| Formula | Symmetry | Method | Mean intraband plasma frequency [eV] |
|---|---|---|---|
| Ca4Se3 | No. 166 | r2SCAN, from the Fermi surface | 1.03 |
| TaKSe3 | No. 186 | r2SCAN+rVV10, from the Fermi surface | 0.84 |
| Pd2AsTe | No. 14 | r2SCAN, from the Fermi surface | 3.25 |
| Sr4GaSi3 | Pmm2 | r2SCAN+rVV10, from the Fermi surface | 2.20 |
| SnPd2Ba2 | No. 71 | r2SCAN+rVV10, from the Fermi surface | 3.67 |
| Sc2SeS | No. 166 | r2SCAN, from the Fermi surface | 3.86 |
| SnAuMg4 | No. 62 | r2SCAN, from the Fermi surface | 4.65 |
| Sr4Nb5O15 | C2/m | r2SCAN, from the Fermi surface | 3.67 |